Computed values

We ran r²SCAN+rVV10 on MoOCl4 adsorbed on bare Ru(10-10) slab (0.92 nm² surface unit cell) (remark: a bond of the adsorbed molecule is much longer than in the gas; r2SCAN+rVV10's magnetism here may be an artefact) and found that its nearest-neighbour distance from the molecule's Mo to surface Ru is 2.59 Å, its nearest-neighbour distance from the molecule's Cl to surface Ru is 2.32 Å, its nearest-neighbour distance from the molecule's O to surface Ru is 1.98 Å, its maximum adsorption-induced Mo–O bond stretching in the molecule is 21 % and its net Bader charge of the adsorbed molecule is -1.37 e.